r2SCAN predicts that MnAl₄ (space group #87) has a largest atomic moment of 3.14 μB, a magnetisation of 0.00 T, a size of the spin polarisation at Fermi level of 0.00 % and a lead of parallel spins over the best other order of -152 meV per magnetic atom.

r2SCAN gives MnSiB (space group P21/m) (remark: the magnetic order is undecided) a largest atomic moment of 0.58 μB, a magnetisation of 0.00 T, a size of the spin polarisation at Fermi level of 0.00 % and a lead of parallel spins over the best other order of -4 meV per magnetic atom.

r2SCAN gives Nd₂Mn₃Cu₉As₇ (space group #174) (remark: 4f moments left out; the magnetic order is undecided) a largest atomic moment of 4.12 μB, a magnetisation of 0.17 T, a size of the spin polarisation at Fermi level of 6 % and a lead of parallel spins over the best other order of -108 meV per magnetic atom.

r2SCAN+U gives InMoF6 (space group R-3) (remark: the magnetic order is undecided) a largest atomic moment of 1.77 μB, a magnetisation of 0.30 T and a lead of parallel spins over the best other order of 0.0 meV per magnetic atom.